DFT results

| Compound | Symmetry | Theory | Remark | Excess enthalpy over a mechanical mixture of P2/c AlSbO4 and P2/c GaSbO4 [meV/atom] |
|---|---|---|---|---|
| AlGaSb2O8 | P2 | r²SCAN+D3(BJ) | doubtful: it includes the strain energy of another functional's geometry | 3.327 |